First-principles data

We ran DFT-PBEsol on Cs2PbClF3 (I4mm) and found that its E_form is -2.3 eV atom⁻¹.

We ran DFT-r2SCAN on Br4Cs2Mg (#62) and found that its E_form is -1.9 eV atom⁻¹.

We ran vdW-DF3-opt2 on ClSTi (#59) and found that its E_form is -1.7 eV atom⁻¹.

We ran DFT-r2SCAN on sulvanite-type copper vanadium selenide and found that its E_form is -0.6 eV atom⁻¹.

When F5Zn2 (#65) is calculated with DFT-PBEsol, the E_form is -1.9 eV atom⁻¹.

When I3KMg (#167) is calculated with r2SCAN+rVV10, the E_form is -1.4 eV atom⁻¹.

When BaGe2LuZn2 (#164) is calculated with DFT-r2SCAN, the E_form is -0.6 eV atom⁻¹.

When CaPt2Au3 (P6/mmm) is calculated with DFT-r2SCAN, the E_form is -0.4 eV atom⁻¹.

When SrAg2Si2 (I4/mmm) is calculated with DFT-r2SCAN, the E_form is -0.3 eV atom⁻¹.

When BeCMg2 (#194) is calculated with DFT-r2SCAN, the E_form is 0.1 eV atom⁻¹.

We ran DFT-r2SCAN on NScZr (#160) and found that its E_form is -1.4 eV atom⁻¹.

We ran DFT-r2SCAN on Hf3La2O9 (#26) and found that its E_form is -3.8 eV atom⁻¹.

When B3C2CaY (#38) is calculated with DFT-PBEsol, the E_form is -0.4 eV atom⁻¹.

We ran DFT-r2SCAN on MoNaNbO6 (#4) and found that its E_form is -2.4 eV atom⁻¹.

When GeNaNi (#129) is calculated with DFT-r2SCAN, the E_form is -0.2 eV atom⁻¹.

When B4CoMo (#51) is calculated with DFT-r2SCAN, the E_form is -0.2 eV atom⁻¹.

When Ga3HHf3W2 (#193) is calculated with DFT-r2SCAN, the E_form is -0.4 eV atom⁻¹.

When HSeTl (#36) is calculated with DFT-r2SCAN, the E_form is -0.2 eV atom⁻¹.

When AlPS4 (P222) is calculated with r2SCAN+D4, the E_form is -0.7 eV atom⁻¹.

When Ca3NTl (#221) is calculated with DFT-PBE, the E_form is -0.6 eV atom⁻¹.

When copper aluminum sulfide (#164) is calculated with r2SCAN+rVV10, the E_form is -0.8 eV atom⁻¹.

When AlGeK (#187) is calculated with DFT-r2SCAN, the E_form is -0.2 eV atom⁻¹.

We ran r2SCAN+rVV10 on AsCs2LiO4 (#36) and found that its E_form is -2.0 eV atom⁻¹.

We ran rev-vdW-DF2 on SnI2Cl6 (P-1) and found that its E_form is -0.7 eV atom⁻¹.

We ran r2SCAN+rVV10 on Lu4Ni4Pb3 (#71) and found that its E_form is -0.4 eV atom⁻¹.

We ran DFT-HSE06 on Ca3F2O12Ta4 (#166) and found that its E_form is -3.2 eV atom⁻¹.

We ran r2SCAN+rVV10 on B1 sodium fluoride and found that its E_form is -3.0 eV atom⁻¹. In the lab, it shows a formation enthalpy of -575.6 kJ/mol, or -2.983 eV/atom (298 K).

We ran DFT-PBE on CuKS3Zr (#63) and found that its E_form is -1.3 eV atom⁻¹.

We ran DFT-HSE06 on AgTe2Y (#156) and found that its E_form is -1.1 eV atom⁻¹.

We ran r2SCAN+rVV10 on NPtTi3 (#127) and found that its E_form is -1.4 eV atom⁻¹.

When sodium yttrium chloride (#148) is calculated with r2SCAN+rVV10, the E_form is -2.4 eV atom⁻¹.

When MgSnTe2 (P4/mmm) is calculated with vdW-DF-cx, the E_form is -0.5 eV atom⁻¹.